Calculated properties

amorphous In-Ga oxide (In:Ga = 1:2), O atom (bonded to 1 In and 2 Ga; to 2 In and 1 Ga without the defect; 3.35 Å from the defect) at interstitial H (charge -1; as a hydroxyl; nearest metals Ga at 2.5 Å, In at 2.7 Å, Ga at 3.1 Å, In at 3.2 Å and Ga at 3.2 Å) / LAK on r2SCAN geometries (remark: such values missed their lab check; a learned potential made the glass; the structure isn't a minimum in HSE06; metals trap two of the electrons, and in HSE06 such forms are almost never as stable as charge +1; includes a lasting rearrangement of the glass) / ¹⁷O quadrupole coupling constant (C_Q): 5.11 MHz
amorphous ternary oxide containing indium and gallium in a mole ratio of 1 to 5, O atom (bonded to 1 In and 2 Ga at 1.80 to 2.18 Å) (the 2nd highest in coupling of 3 such), sample 4, generated by quenching, no defect introduced / HSE06 on r2SCAN geometries (remark: such values missed their lab check; a learned potential made the glass; the sign means little, as η is near 1) / ¹⁷O quadrupole coupling constant (C_Q): 5.45 MHz
amorphous ternary oxide containing indium and gallium in a mole ratio of 2 to 1, O atom (bonded to 3 In and 1 Ga at 1.98 to 2.32 Å), sample 8, generated by quenching, no defect introduced / r²SCAN (remark: such values missed their lab check; a learned potential made the glass) / ¹⁷O quadrupole coupling constant (C_Q): 3.03 MHz / electric-field-gradient (EFG) asymmetry η: 0.78
amorphous phase of InGaZnO₄ (3 K/ps quench), O atom (bonded to 2 Ga and 1 Zn; 3.82 Å from the defect) at interstitial H (charge +1; as a hydroxyl; nearest metals Ga at 2.4 Å, Zn at 2.5 Å, In at 2.9 Å, Zn at 3.0 Å and Ga at 3.3 Å) / LAK on r2SCAN geometries (remark: such values missed their lab check; a learned potential made the glass) / ¹⁷O quadrupole coupling constant (C_Q): 4.06 MHz
a-In–Ga–Zn–O with cation ratio In:Ga:Zn = 1:4:1, O atom (of a hydroxyl; neighbours In at 2.11 Å (which has 5 O), In at 2.17 Å (5 O); H at 0.974 Å; 0.97 Å from the defect) at interstitial H (charge -1; as a hydroxyl; nearest metals Ga at 2.5 Å, In at 2.7 Å, In at 2.8 Å, In at 3.2 Å and Ga at 3.2 Å) / r²SCAN (remark: such values missed their lab check; a learned potential made the glass; metals trap two of the electrons, and in HSE06 such forms are almost never as stable as charge +1; the sign means little, as η is near 1) / ¹⁷O quadrupole coupling constant (C_Q): 6.65 MHz / electric-field-gradient (EFG) asymmetry η: 0.99
amorphous ternary oxide containing indium and gallium in a mole ratio of 1 to 1, O atom (bonded to 2 In and 2 Ga; 2.89 Å from the defect) at an O vacancy with one H 2.1 Å away (charge -1; as H on metal; the missing O was bonded to 3 Ga; the metals nearest to the vacant site are Ga at 1.7 Å, In at 1.7 Å, Ga at 2.7 Å, Ga at 3.3 Å and Ga at 3.4 Å) / r²SCAN (remark: such values missed their lab check; a learned potential made the glass; metals trap two of the electrons, and in HSE06 such forms are almost never as stable as charge +1; includes a lasting rearrangement of the glass) / ¹⁷O quadrupole coupling constant (C_Q): 3.12 MHz / electric-field-gradient (EFG) asymmetry η: 0.14
amorphous ternary oxide containing indium and zinc in a mole ratio of 1 to 1, O atom (bonded to 4 In; 3.35 Å from the defect) at interstitial H (charge -1; as H on metal; nearest metals Zn at 1.6 Å, Zn at 1.7 Å, In at 3.3 Å, Zn at 3.5 Å and In at 3.6 Å) / r²SCAN (remark: such values missed their lab check; a learned potential made the glass; usually not the lowest form at this charge) / ¹⁷O quadrupole coupling constant (C_Q): -2.52 MHz / electric-field-gradient (EFG) asymmetry η: 0.68
a-In–Ga–Zn–O with cation ratio In:Ga:Zn = 5:1:6, O atom (bonded to 1 In and 3 Zn; 2.85 Å from the defect) at interstitial H (charge -1; as H on metal; nearest metals Zn at 1.6 Å, Zn at 1.7 Å, In at 3.1 Å, In at 3.4 Å and Zn at 3.4 Å) / r²SCAN (remark: such values missed their lab check; a learned potential made the glass; usually not the lowest form at this charge; includes a lasting rearrangement of the glass) / ¹⁷O quadrupole coupling constant (C_Q): -2.45 MHz / electric-field-gradient (EFG) asymmetry η: 0.26
amorphous ternary oxide containing gallium and zinc in a mole ratio of 5 to 1, O atom (bonded to 3 Ga and 1 Zn; to 2 Ga and 1 Zn without the defect; 2.48 Å from the defect) at an O vacancy (charge 0; the missing O was bonded to 2 Ga and 1 Zn; nearest metals Ga at 1.3 Å, Zn at 1.8 Å, Ga at 2.4 Å, Ga at 2.9 Å and Zn at 3.5 Å) / LAK on r2SCAN geometries (remark: such values missed their lab check; a learned potential made the glass) / ¹⁷O quadrupole coupling constant (C_Q): 3.20 MHz
amorphous In-Ga-Zn oxide (In:Ga:Zn = 3:2:1), O atom (bonded to 2 In and 2 Ga; 3.88 Å from the defect) at interstitial H (charge +1; as a hydroxyl; nearest metals Ga at 2.4 Å, In at 2.5 Å, In at 2.8 Å, In at 2.9 Å and In at 3.0 Å) / HSE06 on r2SCAN geometries (remark: such values missed their lab check; a learned potential made the glass) / ¹⁷O quadrupole coupling constant (C_Q): 1.96 MHz
amorphous ternary oxide containing gallium and zinc in a mole ratio of 1 to 1, O atom (bonded to 1 Ga and 3 Zn; 2.76 Å from the defect) at interstitial H (charge -1; as H on metal; nearest metals Zn at 1.7 Å, Zn at 1.7 Å, Zn at 2.8 Å, Zn at 3.1 Å and Ga at 3.2 Å) / LAK on r2SCAN geometries (remark: such values missed their lab check; a learned potential made the glass; usually not the lowest form at this charge) / ¹⁷O quadrupole coupling constant (C_Q): 2.95 MHz
amorphous In-Ga-Zn oxide (In:Ga:Zn = 3:1:1), O atom (bonded to 3 In and 1 Ga; to 2 In and 1 Ga without the defect; 2.31 Å from the defect) at an O vacancy (charge +2; the missing O was bonded to 2 In and 1 Ga; nearest metals Ga at 1.8 Å, In at 2.0 Å, In at 2.5 Å, In at 3.4 Å and Zn at 3.5 Å) / HSE06 on r2SCAN geometries (remark: such values missed their lab check; a learned potential made the glass; includes a lasting rearrangement of the glass) / ¹⁷O quadrupole coupling constant (C_Q): 1.90 MHz
amorphous Ga2O3, O atom (bonded to 3 Ga; 2.38 Å from the defect) at an O vacancy holding one H (charge -1; as H on metal; the missing O was bonded to 3 Ga; nearest metals Ga at 1.5 Å, Ga at 1.7 Å, Ga at 2.0 Å, Ga at 3.1 Å and Ga at 3.3 Å) / HSE06 on r2SCAN geometries (remark: such values missed their lab check; a learned potential made the glass; metals trap two of the electrons) / ¹⁷O quadrupole coupling constant (C_Q): 5.65 MHz
amorphous ternary oxide containing indium and zinc in a mole ratio of 2 to 1, O atom (bonded to 2 In and 1 Zn; to 3 In and 1 Zn without the defect; 3.01 Å from the defect) at an O vacancy (charge 0; the missing O was bonded to 3 In; nearest metals In at 1.3 Å, In at 1.7 Å, In at 3.4 Å, Zn at 3.5 Å and In at 3.5 Å) / r²SCAN (remark: such values missed their lab check; a learned potential made the glass; the structure isn't a minimum in HSE06; it may ionize in a larger cell; includes a lasting rearrangement of the glass) / ¹⁷O quadrupole coupling constant (C_Q): 2.48 MHz / electric-field-gradient (EFG) asymmetry η: 0.48
a-In–Ga–Zn–O with cation ratio In:Ga:Zn = 2:1:1, O atom (bonded to 3 In and 1 Ga; 2.63 Å from the defect) at an O vacancy (charge +2; the missing O was bonded to 3 In and 1 Ga; nearest metals In at 2.2 Å, In at 2.3 Å, Ga at 2.4 Å, In at 2.5 Å and In at 3.3 Å) / HSE06 on r2SCAN geometries (remark: such values missed their lab check; a learned potential made the glass) / ¹⁷O quadrupole coupling constant (C_Q): -2.90 MHz
amorphous ternary oxide containing gallium and zinc in a mole ratio of 1 to 5, O atom (bonded to 1 Ga and 3 Zn; 3.83 Å from the defect) at interstitial H (charge -1; as a hydroxyl; nearest metals Ga at 2.4 Å, Zn at 2.4 Å, Zn at 2.8 Å, Zn at 3.0 Å and Zn at 3.1 Å) / LAK on r2SCAN geometries (remark: such values missed their lab check; a learned potential made the glass; metals trap two of the electrons, and in HSE06 such forms are almost never as stable as charge +1; includes a lasting rearrangement of the glass; the sign means little, as η is near 1) / ¹⁷O quadrupole coupling constant (C_Q): 3.26 MHz
a-In–Ga–Zn–O with cation ratio In:Ga:Zn = 2:3:1, O atom (bonded to 1 In and 2 Ga at 1.86 to 2.12 Å), sample 8, generated by quenching, no defect introduced / HSE06 on r2SCAN geometries (remark: such values missed their lab check; a learned potential made the glass) / ¹⁷O quadrupole coupling constant (C_Q): 6.04 MHz
amorphous In-Ga-Zn oxide (In:Ga:Zn = 1:3:6), O atom (bonded to 2 Ga and 1 Zn; 3.78 Å from the defect) at an O vacancy holding one H (charge +1; as H on metal; the missing O was bonded to 1 In, 1 Ga and 2 Zn; nearest metals Zn at 1.9 Å, Zn at 2.0 Å, Ga at 2.4 Å, In at 2.4 Å and Zn at 2.9 Å) / HSE06 on r2SCAN geometries (remark: such values missed their lab check; a learned potential made the glass) / ¹⁷O quadrupole coupling constant (C_Q): 5.88 MHz
amorphous ternary oxide containing gallium and zinc in a mole ratio of 2 to 1, O atom (bonded to 2 Ga and 1 Zn at 1.80 to 2.17 Å), sample 5, generated by quenching, no defect introduced / r²SCAN (remark: such values missed their lab check; a learned potential made the glass) / ¹⁷O quadrupole coupling constant (C_Q): 4.01 MHz / electric-field-gradient (EFG) asymmetry η: 0.42
In₂O₃ (amorphous), O atom (bonded to 4 In; 3.11 Å from the defect) at an O vacancy (charge +2; the missing O was bonded to 3 In; nearest metals In at 2.1 Å, In at 2.2 Å, In at 2.5 Å, In at 3.4 Å and In at 3.8 Å) / LAK on r2SCAN geometries (remark: such values missed their lab check; a learned potential made the glass) / ¹⁷O quadrupole coupling constant (C_Q): 1.33 MHz
amorphous In-Ga-Zn oxide (In:Ga:Zn = 1:3:2), O atom (bonded to 2 Ga and 2 Zn at 1.84 to 2.16 Å), defect-free, quenched sample 6 / HSE06 on r2SCAN geometries (remark: such values missed their lab check; a learned potential made the glass) / ¹⁷O quadrupole coupling constant (C_Q): -2.90 MHz
a-In–Ga–Zn–O with cation ratio In:Ga:Zn = 1:1:2, O atom (bonded to 1 Ga and 3 Zn; 3.00 Å from the defect) at an O vacancy holding one H (charge -1; as H on metal; the missing O was bonded to 1 In, 1 Ga and 2 Zn; nearest metals In at 2.0 Å, Zn at 2.0 Å, Zn at 2.1 Å, Ga at 2.2 Å and Zn at 3.4 Å) / r²SCAN (remark: such values missed their lab check; a learned potential made the glass; metals trap two of the electrons, and in HSE06 such forms are almost never as stable as charge +1) / ¹⁷O quadrupole coupling constant (C_Q): 3.40 MHz / electric-field-gradient (EFG) asymmetry η: 0.59
amorphous ternary oxide containing indium and zinc in a mole ratio of 1 to 3, O atom (bonded to 1 In and 3 Zn; 2.89 Å from the defect) at an O vacancy holding two H (charge 0; as two H on metals; the missing O was bonded to 4 Zn; nearest metals Zn at 1.7 Å, Zn at 2.0 Å, Zn at 2.5 Å, Zn at 3.1 Å and Zn at 3.4 Å) / HSE06 on r2SCAN geometries (remark: such values missed their lab check; a learned potential made the glass; includes a lasting rearrangement of the glass) / ¹⁷O quadrupole coupling constant (C_Q): 3.09 MHz
amorphous In-Ga-Zn oxide (In:Ga:Zn = 3:1:2), O atom (bonded to 3 In; 3.27 Å from the defect) at an O vacancy with one H 3.3 Å away (charge -1; as H on metal; the missing O was bonded to 3 In and 1 Zn; the metals nearest to the vacant site are In at 1.7 Å, In at 2.1 Å, In at 2.5 Å, In at 2.7 Å and Zn at 3.7 Å) / HSE06 on r2SCAN geometries (remark: such values missed their lab check; a learned potential made the glass; it may ionize in a larger cell; metals trap two of the electrons, and in HSE06 such forms are almost never as stable as charge +1) / ¹⁷O quadrupole coupling constant (C_Q): 4.50 MHz
amorphous ternary oxide containing gallium and zinc in a mole ratio of 1 to 2, O atom (bonded to 2 Ga and 1 Zn; 2.75 Å from the defect) at an O vacancy holding two H (charge 0; as two H on metals; the missing O was bonded to 4 Zn; nearest metals Zn at 1.6 Å, Zn at 1.8 Å, Zn at 2.3 Å, Zn at 2.6 Å and Zn at 3.4 Å) / HSE06 on r2SCAN geometries (remark: such values missed their lab check; a learned potential made the glass; the sign means little, as η is near 1) / ¹⁷O quadrupole coupling constant (C_Q): 5.23 MHz
amorphous ternary oxide containing indium and zinc in a mole ratio of 5 to 1, O atom (bonded to 2 In and 2 Zn at 1.89 to 2.45 Å), sample 6, generated by quenching, no defect introduced / r²SCAN (remark: such values missed their lab check; a learned potential made the glass) / ¹⁷O quadrupole coupling constant (C_Q): 3.31 MHz / electric-field-gradient (EFG) asymmetry η: 0.11
amorphous In-Ga-Zn oxide (In:Ga:Zn = 1:2:1), O atom (bonded to 2 Ga and 1 Zn; to 2 Ga and 2 Zn without the defect; 2.73 Å from the defect) at an O vacancy holding two H (charge +2; as one H on metal and a hydroxyl; the missing O was bonded to 2 Ga and 1 Zn; nearest metals Ga at 1.6 Å, Zn at 2.7 Å, Ga at 2.8 Å, Ga at 2.8 Å and Ga at 3.1 Å) / r²SCAN (remark: such values missed their lab check; a learned potential made the glass) / ¹⁷O quadrupole coupling constant (C_Q): 3.80 MHz / electric-field-gradient (EFG) asymmetry η: 0.38
amorphous ternary oxide containing indium and zinc in a mole ratio of 1 to 5, O atom (bonded to 3 In and 1 Zn at 2.06 to 2.22 Å), sample 4, generated by quenching, no defect introduced / HSE06 on r2SCAN geometries (remark: such values missed their lab check; a learned potential made the glass; the sign means little, as η is near 1) / ¹⁷O quadrupole coupling constant (C_Q): 2.82 MHz
a-In–Ga–Zn–O with cation ratio In:Ga:Zn = 10:1:1, O atom (bonded to 4 In at 2.15 to 2.56 Å), sample 7, generated by quenching, no defect introduced / HSE06 on r2SCAN geometries (remark: such values missed their lab check; a learned potential made the glass) / ¹⁷O quadrupole coupling constant (C_Q): 5.36 MHz
amorphous In-Ga-Zn oxide (In:Ga:Zn = 2:1:3), O atom (bonded to 2 In, 1 Ga and 1 Zn; 3.33 Å from the defect) at interstitial H (charge +1; as a hydroxyl; nearest metals Zn at 2.4 Å, Zn at 2.4 Å, In at 2.5 Å, In at 2.6 Å and In at 2.7 Å) / HSE06 on r2SCAN geometries (remark: such values missed their lab check; a learned potential made the glass) / ¹⁷O quadrupole coupling constant (C_Q): 3.21 MHz